r²SCAN run on CoSi2(111)/bcc Ta(110) coincidence interface with Si-terminated CoSi2, P on a Si site, substitution at the most compressed Si site, one solute atom every 1.22 nm², surface cells coinciding 5:8, rotation angle 24.7°, Ta strained 0.5%/-1.5% (remark: not checked against measurements; an idealized interface, with no sites tried inside the Ta) finished: energy change on moving the solute from a substitutional site in bulk CoSi2 to the segregation site = 0.10 eV
r²SCAN run on substitutional Mn on the Co site at the Σ3 (112)[1-10] symmetric tilt grain boundary in CoSi2 (fluorite structure), solute at the Co site with the most free volume, 1 atom per 1.04 nm² (remark: not checked against measurements) finished: energy change on moving the solute from a substitutional site in bulk CoSi2 to the segregation site = -0.72 eV
r²SCAN run on Mn on the Si site at the Si-terminated CoSi2(111)/Si-terminated 3C-SiC(111) coincidence interface, interfacial solute density of one atom per 1.10 nm², 9:13 surface cells in coincidence at 13.9°, SiC side strained by 1.5% and 1.5% (remark: not checked against measurements; an idealized interface, with no sites tried inside the SiC) finished: E_seg,min (from a substitutional site in bulk CoSi2, negative if bound) = -0.52 eV
r²SCAN run on Cl_Co at the Si-terminated CoSi2(111)/N-terminated WC-type TaN(0001) coincidence interface, solute at the most compressed of the Co sites, 0.86 nm² of interface per solute, matching 7:12 surface unit cells, rotated 10.9°, TaN at -2.2% and -2.2% strain (remark: not checked against measurements; an idealized interface, with no sites tried inside the TaN; a lower structure may exist; the clean interface may be only metastable) finished: energy change on moving the solute from a substitutional site in bulk CoSi2 to the segregation site = -0.59 eV